Computed values

Si(001)-(2×1) surface terminated with hydrogen except at the reaction site, band of the Si-Cl stretch of Cl bonded to Si (mixed with the motion of the slab's own bonds; one mode per cell) at the reacting site before the step Cl* + H* → HCl(g) (with both atoms from the first of two neighbouring top atoms that aren't dimerised (SiH-Cl and GeH-H); each site atom also has an outer H), 2.4 nm² per periodic cell | DFT (PBEsol) | harm. freq.: 521 cm-1